compound, symmetry, case, functional, remark, result
Cd2CsKPo2S, "Cm, No. 8", +3.6% biaxial strain in the (001) plane, r2SCANh, -, "computed smallest direct gap 1.780 eV; energy relative to the unstrained cell 8.865 meV/atom; mean in-plane stress, positive in tension 1.023 GPa"
MgCd3S3Se, P3m1, +1.2% biaxial strain in the (0001) plane, PET-MAD-S 1.6 (machine-learned potential), -, "energy relative to the unstrained cell 1.985 meV/atom; mean in-plane stress, positive in tension 1.037 GPa"
AlGa2InSb4, "Amm2, No. 38", -, r2SCAN+D3(BJ)-ATM, -, volume 30.2 Å³ per atom
Al4BP5, "R3m, No. 160", -, PET-OMAD-S (machine-learned potential), -, volume 18.7 Å³ per atom
B7P2Bi3Sb2, R3m, -, GGA-PBEsol, -, lowest optical phonon at the zone centre (negative if imaginary) 40.85 cm⁻¹
Hf3ZrC, Pm-3m, -, GGA-PBEsol, without LO-TO splitting, highest zone-center phonon 514 cm⁻¹
WAlC2, P3m1, -, GGA-PBEsol, -, bulk modulus 190 GPa
KPrS2, "R-3m, No. 166", -, GGA-PBEsol, -, magnetic moment 0.50 μB per atom
Ag3KSe4Sn, "P-43m, No. 215", -, GAM, -, volume 35.7 Å³ per atom
AuVO3, Cm, -, optB88-vdW, -, electron effective mass 1.00 electron masses
AgAlS2 (silver aluminium sulfide), "P3m1, No. 156", -, GGA-PBEsol, -, static dielectric constant 20.2
As4Ga4InSb, "Imm2, No. 44", -, HSE, -, computed band gap 0.70 eV